chlorine-passivated Si(111) surface with one Cl per outermost Si atom, F atom (bonded to Si of the surface; F-surface Si 1.60 Å) of reacted F2 (split into 2 × F (on Si)), at a coverage of 0.87/nm² by HSE06 ΔSCF on r2SCAN+rVV10 geometries (remark: not checked against measurements; other products may be lower) -> F 1s core-level shift with respect to F bound to another F in gaseous F2 -6.35 eV